formula; symmetry; theory; computed absorption onset energy minus bandgap [eV]; direct-transition absorption onset at α = 10 × 10⁴ cm⁻¹ [eV]; direct absorption coefficient at 589 nm [per μm]; ideal solar cell efficiency for a 0.5 μm thick absorber with direct absorption only [%]
YMnInSe3; Cmcm; r2SCAN+rVV10 shifted to the HSE06 gap; 0.19; 2.66; 0.34; 17.9
As4 Pa1 Sc1 Sr2; P2/m; r2SCAN+rVV10 shifted to the HSE06 gap; 0.15; 1.48; 32; 22.0
Cl1 I2 Sb1; Imm2; r2SCAN+rVV10 shifted to the HSE06 gap; 0.26; 2.64; 0.00; 10.3
Ce1 Pb1 S4 Tl2; P2/m; r2SCAN shifted to the HSE06 gap + spin-orbit coupling; 0.39; 2.44; 7.9; 17.6
Cu2 Hf1 S3; P21/m; r2SCAN+rVV10 shifted to the HSE06 gap; 0.05; 2.35; 0.80; 27.1
I6 Pa1 Tl1; C2/m; r2SCAN+rVV10 shifted to the HSE06 gap; 0.32; 2.82; 0.00; 8.3
Ag1 Br6 Cs1 Tc1; P312; r2SCAN+rVV10 shifted to the HSE06 gap; 0.01; 2.31; 0.00; 12.8
Cl9 Nb2 Rb5 S4; Immm; r2SCAN+rVV10 shifted to the HSE06 gap; 0.76; 3.45; 0.00; 2.1
Co1 O6 Pu1 Sr1; P-31c; r2SCAN+U shifted to the HSE06 gap; 0.18; 3.00; 0.00; 8.9
Cu1 O4 W1; P21/c; r2SCAN shifted to the HSE06 gap; 0.10; 2.60; 0.00; 15.6
Tl3Mn2PaTe6; C2/m; r2SCAN+rVV10 shifted to the HSE06 gap; 0.41; 1.80; 28; 21.5
In2GeSe4; C2/m; r2SCAN+rVV10 shifted to the HSE06 gap; 0.69; 1.36; 19; 11.1